| crystal | symmetry | case | theory | remark | result |
|---|---|---|---|---|---|
| hydroxylated monoclinic HfO₂(-111) with 2.3×10¹⁴ cm⁻² terminal and 2.3×10¹⁴ cm⁻² bridging OH groups | - | reaction O-H* + Ta(NtBu)(NEt2)3 → O-Ta(NtBu)(NEt2)2* + HNEt2 (first ligand exchange), 1.31 nm² surface cell | transition-state theory on HSE06-D3(BJ)//r2SCAN+rVV10 | r2SCAN+rVV10 missed its lab check on barriers; the products lie above the transition state | log10(k/s⁻¹) from the adsorbed state at 100 °C 9.5; log10(k/s⁻¹) from the adsorbed state at 200 °C 10.0; log10(k/s⁻¹) from the adsorbed state at 300 °C 10.4; log10(k/s⁻¹) from the adsorbed state at 400 °C 10.7 |
| OH-terminated α-cristobalite SiO₂(101), 4.9 single SiOH/nm² | - | reaction O-Hf(NEtMe)3* + NH2 → O-Hf(NEtMe)2(NMeCHMe)* + NH3 (hydrogen abstraction by a radical; following O-H* + Hf(NEtMe)4 → O-Hf(NEtMe)3* + HNEtMe; the grafted Hf is bonded to one O and one OH of the surface), 1.63 nm² surface cell | rev-vdW-DF2//r2SCAN+rVV10 | not checked against measurements | energy of adsorption before reaction, with negative values for bound states -0.22 eV; energy of the separated products relative to the separated reactants -1.02 eV; reaction energy ΔE, separated reactants → adsorbed products (before desorption) -1.14 eV; E_des of the gaseous product 0.12 eV |
| α-arsenic(III) telluride | #12 | Si atom occupying a Te lattice site (Si_Te), Wyckoff position 4i, 3-fold coordinated by As, average bond length 2.82 Å | r2SCAN+rVV10 | - | shortest Si–As separation, defect charge 0 2.42 Å; Δr(Si) from the lattice site, q = 0 0.91 Å; shortest Si–As separation, defect charge -2 2.41 Å; Δr(Si) from the lattice site, q = -2 0.20 Å |
| H₃O⁺-promoted hydrolysis of the Si–N bond of the Si3N4 model cluster Si(NHSiH₃)(NH₂)₂-NH₂ in water | - | 3 additional explicit H₂O, etchant at 1 mol L⁻¹, associative reaction path | ωB97M-V/SMD//B3LYP-D4 | this method missed its lab check; the change with temperature is unreliable; ωB97M-V's Si-N barriers are far below those from measured etch rates | Gibbs free energy barrier at 80 °C (largest rise from the reactants or any preceding minimum) 24.9 kJ mol⁻¹; log10 of the per-bond transition state theory rate in s⁻¹ at 80 °C in 1 M etchant 9.2; Gibbs free energy barrier at 160 °C (largest rise from the reactants or any preceding minimum) 34.4 kJ mol⁻¹; log10 of the per-bond transition state theory rate in s⁻¹ at 160 °C in 1 M etchant 8.8 |
| gas-phase dissociation SiCl2(py)⁻ → SiCl(py)⁻ + Cl | - | py: pyridine | ωB97M-V//ωB97X-D3(BJ) | not checked against measurements; spin-contaminated | D(0 K) 4.57 eV |
| β-ZrF4(100) | - | reaction Zr(THF)* + THF(g) → Zr(THF)2* at a top Zr atom (originally bonded to 6 F), 1.54 nm² cell | rev-vdW-DF2//r2SCAN+rVV10 | not checked against measurements | reaction energy of the ligand's uptake -0.79 eV |
| rock salt-type Ga₀.₇₅Sc₀.₂₅N:Y (8.33% of cations) | - | zero stress, one Ga₃₂Sc₁₂Y₄N₄₈ special quasirandom structure (SQS) | r²SCAN | not checked against measurements | lattice parameter a 4.380 Å |
| substitutional chlorine impurity (Cl_O) in amorphous InGaZnO₄ prepared by melt quenching at 270 K/ps | - | site-averaged value | DD-PBE0 | a learned potential made the glass; not checked against measurements; the sites that gave a value needn't be typical | energy of reaction of ½Cl₂ with the oxygen vacancy of charge 0 to give a filled site of charge +1 (Fermi level at the bottom of the conduction band, negative if energetically favourable) -1.40 eV; energy of reaction of ½Cl₂ with the oxygen vacancy of charge +2 to give a filled site of charge +1 (Fermi level at the bottom of the conduction band, negative if energetically favourable) -2.40 eV |
| Si dangling bond (backed by two O and one Si) with added F near the interface of SiO2 on Si(111) | - | 1.4 Å into the a-SiO₂ from interface 1 | HSE | one site in one model; the site was built around H, so may be tight; a lower structure may be missing; not checked against measurements | binding energy of F relative to a free F atom (positive if bound), charge state 0 before and after binding 6.60 eV; fluorine binding energy referenced to the free atom for a Fermi level at the silicon valence band edge (positive when bound) 5.96 eV; fluorine binding energy referenced to the free atom for a Fermi level in the middle of the silicon band gap (positive when bound) 6.52 eV; binding energy Eb with respect to a free F atom (EF at the Si CBM, Eb > 0 if bound) 6.60 eV |
| EtOH adsorbed on bare TiN(111), ending in Ti | - | coverage 1.08 per nm², intact | r2SCAN+rVV10 | the slab's magnetism is unchecked; the slab's magnetism is probably much exaggerated; at best metastable, as a reacted form is lower in r2SCAN+rVV10 | net Bader charge of the adsorbate -0.16 e; adsorption-induced work function change -1.05 eV; absolute value of the Hirshfeld magnetic moment on the adsorbate 0.08 μB |
| amorphous In-Ga-Zn oxide (In:Ga:Zn = 1:3:2) | - | O atom (neighbours Ga at 1.85 Å (which has 4 O), Zn at 1.92 Å (4 O), Zn at 1.93 Å (4 O)), defect-free, quenched sample 2, 1 eV broadening, energy scale calibrated to ZnO's measured peak | r2SCAN with half a core hole | such values missed their lab check; a learned potential made the glass | oxygen K-edge XAS onset (0.25 Mb cross-section threshold) 531.97 eV; O K-edge XAS intensity-weighted average energy (IWAE, 528–548 eV) 539.00 eV; photon energy of the 1st of 3 absorption maxima at the oxygen K edge 534.7 eV; O K-edge NEXAFS peak energy (2nd peak out of 3) 536.8 eV; photon energy at the 3rd of 3 O K-edge absorption maxima 543.4 eV |
| gaseous WF5Cl | - | name: chloropentafluorotungsten | binary-encounter-Bethe (BEB) theory on Hartree-Fock orbitals with an ωB97M-V threshold | not checked against measurements; Hartree-Fock's electronic state may differ from DFT's | total electron impact ionisation cross-section at 15 eV 0.318 Å²; total electron impact ionisation cross-section at 20 eV 1.33 Å²; total electron impact ionisation cross-section at 30 eV 4.49 Å²; total electron impact ionisation cross-section at 50 eV 8.07 Å²; total electron impact ionisation cross-section at 70 eV 9.57 Å²; total electron impact ionisation cross-section at 100 eV 10.3 Å² |
| surface reaction IrCl₂* + H* ⟶ IrCl* + HCl* on the Ir(111) slab | - | - | rev-vdW-DF2 | this method missed its lab check; a bond is so stretched that an adsorbate may be little more than its pieces | activation energy relative to the separately adsorbed reactants 1.01 eV |
| cubic gallium(III) phosphide | - | W atom occupying a Ga lattice site (W_Ga), charge state +1, 2 unpaired electrons | GGA-PBEsol | from a small supercell, whose images affect the defect strongly | W–P interatomic distance (4 closest P neighbours) 2.34 Å; spring constant along the W–P axis for each of the 4 nearest P atoms 11.5 eV/Å² |
| a-Ta₂O₅ (4.7 OH/nm²) | - | reaction O-H* + Ru(dmbd)(CO)3 → O-Ru(CO)3(dmbd·H)* (Ru(dmbd)(CO)3 = tricarbonyl(2,3-dimethylbutadiene)ruthenium), at a gas pressure of 10 Pa, in a 1.27 nm² simulation cell | transition-state theory on r2SCAN+rVV10 | this method missed its lab check on sticking probabilities; a lower path may exist; one patch of a glass that a learned potential made; the product can fall back, so it assumes a further step that takes 1 s; the slab has a lower form | lg(r_net / s⁻¹) per site, competing pathways excluded, T = 150 °C -2.0; lg(r_net / s⁻¹) per site, competing pathways excluded, T = 250 °C -4.5; lg(r_net / s⁻¹) per site, competing pathways excluded, T = 350 °C -6.2; lg(r_net / s⁻¹) per site, competing pathways excluded, T = 450 °C -7.5 |
| H₂O on the bare palladium (111) surface | - | molecular adsorption, coverage 0.95 nm⁻² | r2SCAN+rVV10 | - | net Bader charge of the adsorbate 0.06 e; adsorption-induced work function change -0.42 eV |
| N_Al defect in the topmost plane of the Al-terminated (100) surface of RuAl | - | N displaced from the lattice site after relaxation | rev-vdW-DF2 | this method missed its lab check on pure metals | reaction energy of N-for-Al substitution by NH₃ gas, with 3/2 H₂(g) and solid Al as by-products 2.62 eV; impurity segregation energy, E(this site) − E(same site type 5.8 Å deep) -1.93 eV |
| aqueous equilibrium [Ce(H2O)9]⁴⁺ + H3SiO4⁻ ⇌ [Ce(H3SiO4)(H2O)7]³⁺ + 2 H2O | - | ligand, in any protonation state: silicate | ωB97M-V/SMD//B3LYP-D4 with no outer waters | this method missed its lab check; the method's mean absolute error on like measurements is 8.1 log units | log K for binding at 25 °C 24.5; standard-state reaction Gibbs free energy (25 °C) -139.8 kJ mol⁻¹ |
| InMe3 adsorbed on a free monolayer of h-BN | - | molecular adsorption, coverage 0.74 nm⁻² | r2SCAN+rVV10 | not checked against measurements | E_ads (negative for stable adsorption) -0.61 eV |
| diamond cubic silicon | - | Pd-H pair (Pd_Si–Hᵢ), charge -1, C1 but nearly Cs symmetry, atom: the defect's H, with 1 Pd as neighbours | r²SCAN | the structure may be metastable in r2SCAN; the ground state's spin is unsure | Einstein wavenumber ν̃_E in the stiffest direction with the remaining atoms held fixed 1837 cm-1; middle principal Einstein frequency of the atom with the rest of the lattice held fixed 379 cm-1; lowest principal Einstein frequency of the atom with the rest of the lattice held fixed 262 cm-1 |
| an isolated pair of neutral Y and Pt atoms | - | lowest electronic state found, relative to the separate atoms | scalar-relativistic Hartree-Fock | not checked against measurements | interatomic potential energy U(r) at r = 0.8 Å 655.6 eV; interatomic potential energy U(r) at r = 0.9 Å 395.5 eV; interatomic potential energy U(r) at r = 1 Å 241.2 eV |
| cyclo[CCHCH(O)CHCHCH]* + O* → cyclo[CCCH(O)CHCHCH]* + OH* on Mo(110) | - | - | optB88-vdW//rev-vdW-DF2 | the same calculation in rev-vdW-DF2 missed its lab check | activation energy relative to the separately adsorbed reactants 2.01 eV |
| pseudomorphic Rh/c-TaN(100) with a clean substrate surface | - | 2 ML thick | r2SCAN+rVV10 | includes a change of the substrate itself; a form with a torn or sheared substrate is lower; a soft, vacancy-free slab, unlike the real crystal; the slab's layers can slide, which moves energies by 0.2 eV | vacuum level relative to the Fermi level 4.38 eV; nearest-neighbor distance from the first layer to substrate N 2.13 Å; Bader charge per atom in the first layer -0.32 e; absolute Hirshfeld spin moment per atom of the top layer 1.51 μB; d-band centre of the outermost atomic layer, referenced to the Fermi energy -1.72 eV |
| LiRhGa₂ | #225 | - | RPBE | not checked against measurements | ρ₀λ figure of merit in the constant-mean-free-path approximation 8.11 ×10⁻¹⁶ Ω m² |